Simulation summary

| Crystal | Space group | System | Theory | Remark | Result |
|---|---|---|---|---|---|
| Zn3LaAs3 | No. 62 | point defect Mg_{La} | HSE06 | - | transition level ε(-/0) measured from the VBM 0.00 eV; transition level ε(-/0) measured down from the CBM 0.44 eV |
| V15TiO24 | No. 1 | - | r²SCAN+U | - | formation energy -2.56 eV per atom |
| Li(NH3)BH4 | Pnma | N vacancy | r²SCAN+rVV10 with HSE06 band edges | - | transition level ε(-/+) measured from the VBM 4.39 eV; transition level ε(-/+) measured down from the CBM 2.99 eV |
| ScVO4 | Cmcm | Zr on Sc's site, in the growth that favours it most | r²SCAN with HSE06 band edges | further charges may be stable | defect formation energy at the valence band maximum (q = +1) -2.77 eV; defect formation energy at the valence band maximum (q = 0) 0.97 eV |
| V2Mg2O7 | No. 15 | (011) facet, terminated by 2 O over O, from the bulk band edges | HSE06 | - | ionization potential 9.31 eV |
| CoBaP2O7 | No. 2 | (010) facet, terminated by CoO2 over O | r²SCAN+U | - | atom-projected moment m of the Co atoms closest to the surface 2.58 μ_B |
| BaNb2O6 | Pbam | (100) surface, ending in O over O and O | r²SCAN | - | calculated band gap energy at the crystal face 2.75 eV |
| ZnSiAsP | No. 24 | point defect V_{As} | DD-RSH-CAM | - | transition level ε(0/+) measured from the VBM 0.65 eV; transition level ε(0/+) measured down from the CBM 1.21 eV; transition level ε(-/0) measured from the VBM 0.83 eV; transition level ε(-/0) measured down from the CBM 1.02 eV |
| NbZr4C4 | No. 87 | (001) facet, terminated by NbZr4C4 over NbZr4C4 | r²SCAN | - | surface energy γ 1.71 J/m2 |
| GaAlO3 | R32 | N on O's site, site 9e at 0.71 0 0.5 | r²SCAN with HSE06 band edges | further charges may be stable | transition level ε(-/0) measured from the VBM 2.61 eV; transition level ε(-/0) measured down from the CBM 3.41 eV |
| C2H2AgClN2S2 | No. 19 | (001) facet, terminated by S over Ag | r²SCAN+rVV10 | - | direction-averaged surface stress (tensile positive) -0.5 N/m |
| TaLiO3 | No. 62 | point defect F_{O}, site 4c at 0.39 0.25 0.69, in the growth that favours it most | r²SCAN with HSE06 band edges | further charges may be stable | defect formation energy at the valence band maximum (q = +1) -2.97 eV; defect formation energy at the valence band maximum (q = 0) 1.04 eV |